DFT results

ScPS₄ (P1̄), conduction electrons by HSE06 + SOC → Seebeck coefficient S at T = 300 K and doping concentration 1e+18 cm⁻³ -573 μV K⁻¹, Seebeck coefficient S at T = 300 K and doping concentration 1e+19 cm⁻³ -376 μV K⁻¹, Seebeck coefficient S at T = 300 K and doping concentration 1e+20 cm⁻³ -186 μV K⁻¹, Seebeck coefficient S at T = 300 K and doping concentration 1e+21 cm⁻³ -41 μV K⁻¹